Calculated properties

[scalar-relativistic CCSD(T)] argon–chromium neutral-atom pair in isolation, energies in the center-of-mass system, collision at zero impact parameter, lowest state found (remark: not checked against measurements; less sure, as one determinant describes the pair poorly): internuclear separation at closest approach for E = 10 eV = 1.537 Å
[scalar-relativistic MP2] an isolated pair of neutral Nb and La atoms, lowest electronic state found, head-on collision, by centre-of-mass energy (remark: not checked against measurements): internuclear separation at closest approach for E = 30 eV = 1.477 Å, internuclear separation at closest approach for E = 100 eV = 1.222 Å, internuclear separation at closest approach for E = 300 eV = 0.968 Å, internuclear separation at closest approach for E = 1000 eV = 0.709 Å, internuclear separation at closest approach for E = 3000 eV = 0.511 Å
[scalar-relativistic LDA] sodium–gallium neutral-atom pair in isolation, energies in the center-of-mass system, collision at zero impact parameter, lowest state found (remark: not checked against measurements): internuclear separation at closest approach for E = 1 eV = 1.988 Å, internuclear separation at closest approach for E = 3 eV = 1.754 Å, internuclear separation at closest approach for E = 10 eV = 1.408 Å, internuclear separation at closest approach for E = 30 eV = 1.127 Å, internuclear separation at closest approach for E = 100 eV = 0.872 Å, internuclear separation at closest approach for E = 300 eV = 0.654 Å
[scalar-relativistic MP2] an isolated pair of neutral Mo and W atoms, lowest electronic state found, head-on collision, by centre-of-mass energy (remark: not checked against measurements; lacks spin-orbit coupling, which matters here; less sure, as one determinant describes the pair poorly; far from CCSD(T), as second order isn't enough): internuclear separation at closest approach for E = 1 eV = 1.552 Å, internuclear separation at closest approach for E = 3 eV = 1.533 Å, internuclear separation at closest approach for E = 10 eV = 1.470 Å, internuclear separation at closest approach for E = 30 eV = 1.338 Å
[scalar-relativistic LDA] beryllium–fluorine neutral-atom pair in isolation, energies in the center-of-mass system, collision at zero impact parameter, lowest state found (remark: not checked against measurements): internuclear separation at closest approach for E = 1 eV = 0.942 Å, internuclear separation at closest approach for E = 3 eV = 0.912 Å, internuclear separation at closest approach for E = 10 eV = 0.837 Å, internuclear separation at closest approach for E = 30 eV = 0.717 Å, internuclear separation at closest approach for E = 100 eV = 0.531 Å, internuclear separation at closest approach for E = 300 eV = 0.333 Å
[scalar-relativistic r²SCAN] phosphorus–nickel neutral-atom pair in isolation, energies in the center-of-mass system, collision at zero impact parameter, lowest state found (remark: not checked against measurements): internuclear separation at closest approach for E = 1 eV = 1.534 Å, internuclear separation at closest approach for E = 3 eV = 1.462 Å, internuclear separation at closest approach for E = 10 eV = 1.308 Å, internuclear separation at closest approach for E = 30 eV = 1.106 Å, internuclear separation at closest approach for E = 100 eV = 0.875 Å, internuclear separation at closest approach for E = 300 eV = 0.681 Å
[scalar-relativistic PBE0] yttrium–ruthenium neutral-atom pair in isolation, energies in the center-of-mass system, collision at zero impact parameter, lowest state found (remark: not checked against measurements): internuclear separation at closest approach for E = 1000 eV = 0.665 Å, internuclear separation at closest approach for E = 3000 eV = 0.4724 Å
[scalar-relativistic Hartree-Fock] an isolated pair of neutral Al and Sb atoms, lowest electronic state found, head-on collision, by centre-of-mass energy (remark: not checked against measurements; the basis may hold a barely bound electron too tightly): internuclear separation at closest approach for E = 3000 eV = 0.3652 Å